| Compound | Symmetry | Theory | Remark | Result |
|---|---|---|---|---|
| MgZrGa₆ | No. 123 | r2SCAN | - | bulk resistivity at room temperature 20.7 micro-ohm cm |
| RuAg3 | P-6m2 | r²SCAN+SOC | doubtful | net spin moment 0.33 μB/atom |